Calculated properties

crystal & symmetry & system & theory & remark & result \\
\hline
fcc gold & - & Sn on a lattice site & GGA-PBEsol & this method missed its lab check & Ω_rel 5.2 Å3; strain derivative of the formation energy under tensile biaxial strain in the (111) plane -36 meV/%; ∂E_form/∂ε for [100] uniaxial loading with free lateral relaxation, tensile strain positive -4 meV/% \\
indium gallium oxide (amorphous, 3 In per 1 Ga) & - & In atom (neighbours O at 2.07, 2.07, 2.09, 2.09 and 2.29 Å; nearest metal In at 3.12 Å), non-defective cell, melt-quench realization 2 & LAK ΔSCF on r2SCAN geometries & not checked against measurements; a learned potential made the glass & E_B(In 3d) − ⟨E_B(In 3d, defect-free film)⟩ -0.17 eV \\
ALD surface step Ti(CH3)F3* + H* → TiF3* + CH4* on the Al-terminated γ-TiAl(110) slab & - & - & harmonic transition-state theory on r2SCAN+rVV10//rev-vdW-DF2 & the same calculation in rev-vdW-DF2 missed its lab check on barriers; a much lower path may exist; the slab's lower magnetic state isn't used & log10(k_f/s⁻¹) at 200 °C, per site at unit coverages -1.8; log10(k_f/s⁻¹) at 300 °C, per site at unit coverages 1.0; log10(k_f/s⁻¹) at 400 °C, per site at unit coverages 2.9 \\
hafnium(III) nitride (HfN) & Fm-3m, No. 225 & Mo-for-Hf substitution & r²SCAN & - & QTAIM atomic charge q(Mo) 1.01 e; local magnetic moment on Mo 0.0 Bohr magnetons; Ω_rel -2.3 Å3; minimum Mo-N distance 2.31 angstrom \\
p(2×1)-O/Mo(110) (0.5 ML, threefold hollow) & - & surface O atom (bonded to 3 Mo, and to Ti of the adsorbate; 0.2 Å above the adsorbate-free surface's top heavy atom; one of 2 alike) beside the adsorbed product of the step TiCl4 → TiCl3* + Cl*, at a coverage of 0.89/nm² & r2SCAN+rVV10 & the product may have lower forms & distance from O to its nearest bonded Mo neighbour 2.07 angstrom; maximum O–Mo bond length 2.39 angstrom; d(O–Ti_ads) 1.87 angstrom \\
Si vacancy near the SiO2/Si0.75Ge0.25(001) interface (Si0.75Ge0.25 strained to Si) & - & 3.3 Å into the Si0.75Ge0.25 from interface 2, at a site bonded to 1 Ge + 3 Si, Fermi level at the VBM of Si0.75Ge0.25, against Si & HSE & one site in one model; a nearby site is lower; a lower state of another sort isn't counted; not checked against measurements & formation energy of the defect with charge q = 0 3.10 eV \\
gas-phase reaction Zn(C2H5)Cl → ZnHCl + C2H4 & - & - & optB88-vdW//PBE0-D3(BJ) & not checked against measurements & Δ_rH(298 K) 100.6 kJ mol⁻¹ \\
gaseous NbOF & - & name: fluorooxoniobium & B2GP-PLYP-D3(BJ)//ωB97X-D3(BJ) & not checked against measurements; a ground state's spin is unsure & electron affinity E(optimized neutral) − E(optimized anion) 1.34 eV; anion vertical detachment energy 1.52 eV \\